Simulation summary

Crystal & Space group & System & Method & Remark & Specific surface energy [J/m2] \\
\hline
Pd2Au & C2/c & (001) surface, 4.6 Å film & DFT-PBEsol & - & 1.4 \\
(100)-oriented Co$_{2}$Pd$_{6}$Ni surface & Fmmm, #69 & 3.8 Å thick & MACE-MPA-0 (machine-learned potential) & - & 1.7 \\
SrNi3Ge2 & P63/mmc & (10-10) surface, 6.9 Å film & HISS & doubtful: it includes the strain energy of another functional's geometry & 1.6 \\
RbZnInAs2 & C2/m & (100) surface, 6.7 Å film & DFT-PBEsol & - & 0.4 \\